Computed values

| Crystal | System | Method | Vibrational frequency of N in the fixed host (lowest of three modes) [cm⁻¹] | Vibrational frequency of N in the fixed host (middle of three modes) [cm⁻¹] | Vibrational frequency of N in the fixed host (highest of three modes) [cm⁻¹] |
|---|---|---|---|---|---|
| interstitial N in the subsurface of Si/Ti-terminated Ti5Si3(0001) | N adlayer at 4.2 at./nm² (2 at./cell), most weakly held atom buried at its energetically preferred site no more than 2.15 Å down, rest of the layer still on the surface | rev-vdW-DF2 | 488 | 490 | 507 |